Simulation summary

Calculations on the (11-20) face of AlGa2B2As5 (#160) (7.5 Å film) with DFT-PBEsol yield a conduction band minimum below the vacuum level of 4.34 eV.